Simulation summary

| Crystal | System | Functional | Remark | Isotropic ¹³⁷Ba hyperfine coupling a [MHz] | Anisotropic ¹³⁷Ba hyperfine parameter b (A∥ = a + 2b) [MHz] |
|---|---|---|---|---|---|
| monoclinic hafnium dioxide | complex formed by a F-for-O substitution and a Ba-for-Hf substitution, charge 0, spin 1/2, on the O site with 3 Hf at a mean 2.08 Å, about C1 symmetry, nucleus: Ba with 1 F at 2.40 Å and 7 O at 2.40 to 3.25 Å, part of the defect, 4.43 Å from the atom with the most spin | PBEsol on HSE06 geometries | this charge is never the stable one; the isotropic part lacks core polarization | 75.8 | 33.0 |